r²SCAN + one-dimensional multiphonon theory with HSE06 coupling run on beta-Si₃N₄, defect pair of a substitutional Ge impurity at the Si site and a missing N atom, on the N site with 3 Si neighbours at a mean 1.74 Å, net spin 0 μB at charge +1 and 1 μB at charge 0, in a metastable form at charge 0 (remark: other routes probably dominate; such values missed their lab check badly, and real capture can be far faster) finished: hole capture cross section by direct multiphonon emission at 300 K for the defect in charge state 0 = 1.5e-23 cm²
HSE06 + one-dimensional multiphonon theory run on baddeleyite-type HfO₂, substitutional C impurity at the O site, on the O site with 3 Hf neighbours at a mean 2.08 Å, net spin 0 μB at charge +2 and 1 μB at charge +1, in a metastable form at charge +2 (remark: one charge is never the lowest (negative U); the spin is unsure; a lower electronic state was found; the host also self-traps holes; such values missed their lab check badly, and real capture can be far faster) finished: hole capture cross section by direct multiphonon emission at 300 K for the defect in charge state +1 = 8.2e-23 cm², hole capture cross section by direct multiphonon emission at 150 K for the defect in charge state +1 = 1.1e-24 cm², hole capture cross section by direct multiphonon emission at 450 K for the defect in charge state +1 = 1.7e-21 cm², direct multiphonon rate coefficient for hole capture at T = 300 K into the defect with initial charge q = +1 = 5.4e-16 cm³/s, apparent activation energy Eσ for hole capture at charge +1, from the cross-section near 300 K = 0.19 eV
r²SCAN + one-dimensional multiphonon theory with HSE06 coupling run on GaN (gallium nitride), substitutional W impurity at the Ga site, net spin 1 μB at charge +2 and 2 μB at charge +1 (remark: other routes probably dominate; such values missed their lab check badly, and real capture can be far faster) finished: σn(T = 300 K) for direct multiphonon capture of an electron at a defect of charge +2 = 9.1e-16 cm²